* (11-20) hexagonal LiPSr surface [#194], 10.9 Å thick layer: rVV10 EA 2.78 eV